Computed values

PET-MAD-S 1.6 (machine-learned potential) gives trigonal AuAgCl6 (space group P312) (+2.25% biaxial strain in (0001), no Poisson relaxation) an energy relative to the unstrained structure of 4.857 meV/atom and a mean biaxial stress (tension positive) of 1.359 GPa.
MACE-MPA-0 (machine-learned potential) gives tetragonal K5PdAgO2 (space group P4/mmm) (uniaxially strained by +2% along [001]) an energy relative to the unstrained structure of 1.606 meV/atom and a uniaxial stress (+ tensile, − compressive) of 0.787 GPa.